Task: estimate the r²SCAN result for Na3TaSe4 (space group I-42m) (at 1.5 GPa).
Answer: lowest optical phonon at the zone centre (negative if imaginary) 20.82 cm⁻¹, mean electronic relative permittivity 3.728, long-wavelength refractive index (mean over directions) 1.931 and birefringence (extraordinary less ordinary index) -0.015

Task: estimate the HSEsol result for Na3Tl2Br5 (space group C2/m).
Answer: volume 30.3 Å³ per atom